With HSE, we obtain for Ir on Al's site in wurtzite AlN (space group P63mc) (charge +1, spin 1/2, about C1 symmetry, nucleus: N with 3 Al at 1.87 to 1.92 Å and 1 Ir at 1.99 Å, 1.99 Å from the atom with the most spin) an integrated p spin density inside the atomic PAW sphere of 0.064 electrons.
Calculations on a nearest-neighbor Ca_Zr–Ti_Zr pair in monoclinic ZrO2 (space group #14) (charge -1, spin 1/2, about C1 symmetry, nucleus: O with 3 Zr at 2.16 to 2.20 Å and 1 O at 2.17 Å, with the most spin) with HSE (remark: this charge is never the stable one) yield an integrated p spin density inside the atomic PAW sphere of 0.498 electrons.
Calculations on Ir on Ti's site in rutile TiO2 (space group P42/mnm) (charge +1, spin 1, about D2h symmetry, nucleus: O with 1 Ir at 1.91 Å and 2 Ti at 2.04 to 2.05 Å, 1.91 Å from the atom with the most spin, mean of 2 alike) with HSE yield an integrated p spin density inside the atomic PAW sphere of 0.135 electrons.
With HSE, we obtain for the Ag_i defect in β-Si3N4 (charge 0, spin 1/2, about C3h symmetry, nucleus: N with 3 Si at 1.74 to 1.75 Å, 2.86 Å from the atom with the most spin, mean of 6 alike) an integrated p spin density inside the atomic PAW sphere of 0.013 electrons.
Calculations on C on O's site next to Sr on Hf's site in HfZrO4 (space group Pc) (polar orthorhombic phase, Hf and Zr in alternate (001) planes, charge +1, spin 1/2, on the O site with 2 Hf and 2 Zr at a mean 2.19 Å, about C1 symmetry, nucleus: O with 1 C at 1.39 Å, 2 Hf at 2.18 to 2.34 Å and 1 Zr at 2.31 Å, 1.39 Å from the atom with the most spin) with HSE (remark: this charge is never the stable one) yield an integrated p spin density inside the atomic PAW sphere of 0.055 electrons.
Calculations on a nearest-neighbor F_O–Zn_Al pair in α-Al2O3 (charge -1, spin 1/2, about C1 symmetry, nucleus: O with 3 Al at 1.81 to 1.90 Å and 1 Zn at 1.93 Å, 1.93 Å from the atom with the most spin) with HSE (remark: this charge is never the stable one) yield an integrated p spin density inside the atomic PAW sphere of 0.029 electrons.
With HSE, we obtain for a nearest-neighbor Be_B–Si_B pair in h-BN (at the measured lattice, charge -1, spin 1/2, about C1 symmetry, nucleus: N with 2 B at 1.42 to 1.43 Å and 1 Si at 1.70 Å, 1.7 Å from the atom with the most spin) (remark: this charge is never the stable one) an integrated p spin density inside the atomic PAW sphere of 0.030 electrons.
Calculations on a nearest-neighbor S_O–Sn_Si pair in α-quartz SiO2 (charge +1, spin 1/2, about C1 symmetry, nucleus: O with 2 Si at 1.62 to 1.63 Å, 3.02 Å from the atom with the most spin) with HSE yield an integrated p spin density inside the atomic PAW sphere of 0.025 electrons.
Calculations on the Sc_Sn defect in cassiterite (SnO2) (charge 0, spin 1/2, about Cs symmetry, nucleus: O with 2 Sn at 2.16 to 2.18 Å and 1 Sc at 2.26 Å, with the most spin) with HSE yield an integrated p spin density inside the atomic PAW sphere of 0.702 electrons.
Calculations on a nearest-neighbor Si_Hf–N_i pair in monoclinic HfO2 (charge +2, spin 1/2, about C1 symmetry, nucleus: O with 1 N at 1.32 Å and 3 Hf at 2.26 to 2.74 Å, 1.32 Å from the atom with the most spin) with HSE yield an integrated p spin density inside the atomic PAW sphere of 0.089 electrons.
Calculations on a nearest-neighbor N_O–Zn_In pair in c-In2O3 (charge +1, spin 1/2, on the In site with 6 O at a mean 2.19 Å, about C1 symmetry, nucleus: O with 4 In at 2.14 to 2.24 Å, 2.73 Å from the atom with the most spin) with HSE yield an integrated p spin density inside the atomic PAW sphere of 0.028 electrons.
With HSE, we obtain for the Sb_Hf defect in zircon-type HfSiO4 (charge 0, spin 1/2, about D2d symmetry, nucleus: O with 1 Si at 1.62 Å, 1 Hf at 2.11 Å and 1 Sb at 2.31 Å, 2.31 Å from the atom with the most spin, mean of 4 alike) (remark: this charge is never the stable one) an integrated p spin density inside the atomic PAW sphere of 0.043 electrons.
Calculations on Cu on Zn's site next to S on O's site in wurtzite ZnO (space group P63mc) (charge +1, spin 1, about Cs symmetry, nucleus: O with 1 Cu at 1.88 Å and 3 Zn at 1.98 to 2.02 Å, 1.88 Å from the atom with the most spin, mean of 2 alike) with HSE yield an integrated p spin density inside the atomic PAW sphere of 0.133 electrons.
Calculations on Au on Ga's site in beta-Ga2O3 (space group C2/m) (charge -1, spin 1/2, on the Ga site with 6 O at a mean 2.00 Å, about C1 symmetry, nucleus: O with 3 Ga at 1.85 to 2.08 Å and 1 Au at 2.17 Å, 2.17 Å from the atom with the most spin) with HSE yield an integrated p spin density inside the atomic PAW sphere of 0.087 electrons.
Calculations on a nearest-neighbor S_N–V_N pair in wurtzite GaN (charge +1, spin 1/2, about C1 symmetry, nucleus: N with 4 Ga at 1.93 to 1.95 Å, 1.93 Å from the atom with the most spin) with HSE yield an integrated p spin density inside the atomic PAW sphere of 0.039 electrons.
Calculations on a nearest-neighbor As_C–N_C pair in C (space group #227) (charge +1, spin 1/2, about Cs symmetry, nucleus: N with 2 C at 1.44 Å and 1 As at 1.71 Å, part of the defect, 2.05 Å from the atom with the most spin) with HSE yield an integrated p spin density inside the atomic PAW sphere of 0.110 electrons.